ZnSnCl6 (space group R-3)
functional: DFT (PBE)
lowest optical phonon frequency at Γ (imaginary shown as negative): 48.25 cm^-1
one-third of the trace of the high-frequency dielectric tensor: 4.299
static refractive index n(0) averaged over directions: 2.073